First-principles data

Crystal & Case & Method & Remark & per-cell infrared absorption intensity for light polarized normal to the surface [km/mol] \\
\hline
(2×1) Si(001) with H termination everywhere else & band of the antisymmetric deformation of SiH3 bonded to Ge (mixed with the antisymmetric deformation of SiH3 bonded to Si; 2 modes per cell) at the reacting site after the step Si2H6(g) → SiH3* + SiH3* (at the two atoms of one dimer (bare Si and bare Ge)), 2.4 nm² cell & rev-vdW-DF2 & not checked against measurements; the product may have lower forms & 0.8 \\
hydroxylated (101) face of α-cristobalite SiO2 with 4.9 OH nm⁻² present as single silanols & band of the O-H stretch of OH bonded to Si (the lower in wavenumber of 2 such; one mode per cell) at the reacting site after the step Y-O-H* + HfCl4 → Y-O-HfCl3* + HCl (earlier: YCp3 binds at O-H and loses Cp as CpH, then H2O replaces the grafted group's Cp with OH, releasing CpH (twice)), 1.6 nm² cell & PBEsol & not checked against measurements; another conformer than in r2SCAN+rVV10; one OH had gained or lost an atom beforehand, which the equation doesn't show; the product may have lower forms & 4.2 \\
a-InGaZnO4 terminated by OH at an areal density of 6.9 nm⁻² & band of the bend of OH bonded to In and Zn (mixed with the Ga-O stretch of O bonded to Ga and Si; the lower in wavenumber of 2 such; one mode per cell) at the reacting site after the step O-H* + O-SiH2(NHtBu)* → (O)2SiH2* + tBuNH2 (earlier: SiH2(NHtBu)2 binds at O-H and loses NHtBu as tBuNH2), 1.2 nm² cell & r2SCAN+rVV10 & not checked against measurements; one small patch, and a learned potential made the glass; the product may have lower forms; less sure, as it couples to atoms that were held & 18 \\